Calculated properties

DFT (r2SCAN) gives HfMoN (P4/nmm, #129) a modulus of elasticity in shear of 157 GPa and a Young's modulus of 395 GPa.
r²SCAN+rVV10 gives a cubic ZrO2(111)/tetragonal ZnF2(100) junction a work of separation (WoS) of 1.57 J m⁻², a shortest interatomic distance across the interface of 1.91 Å and an interface dipole Δ of -0.840 eV.
r²SCAN+rVV10 with HSE06 band edges gives TaN(11-20) [P-62m] on tetragonal Ba3In2O6(001) (remark: this method failed a lab check: a barrier's change between two metals on one substrate) an Ec − EF at the interface of -0.250 eV and an EF − Ev at the interface of 2.37 eV.
r²SCAN+rVV10 predicts that a tetragonal MgF2(110)/tetragonal AlInAs2(100) [zincblende (110)] junction has a work of separation (WoS) of 0.426 J m⁻², a shortest interatomic distance across the interface of 1.83 Å and an interface dipole Δ of 0.235 eV.
r²SCAN+rVV10 predicts that P-6m2 NbN(10-10) on P42/mnm CoF2(110) has a shortest interatomic distance across the interface of 2.16 Å and an interface dipole Δ of -0.763 eV.
r²SCAN+rVV10 predicts that Fm-3m CoO(100) on P63/mmc MgMoN2(10-12) has a work of separation (WoS) of 1.90 J m⁻², a shortest interatomic distance across the interface of 2.05 Å and an interface dipole Δ of -0.935 eV.
r²SCAN+rVV10 with HSE06 band edges gives hexagonal Ti(10-10) on zircon-type ZrSiO4(110) (remark: this method failed a lab check: a barrier's change between two metals on one substrate) an Ec − EF at the interface of 1.43 eV and an EF − Ev at the interface of 5.06 eV.
r²SCAN+rVV10 with HSE06 band edges predicts that Fm-3m Pt(100) on I4/mmm Sr3Ti2O7(001), fit 2 (remark: this method failed a lab check: a barrier's change between two metals on one substrate) has an Ec − EF at the interface of 1.03 eV and an EF − Ev at the interface of 2.42 eV.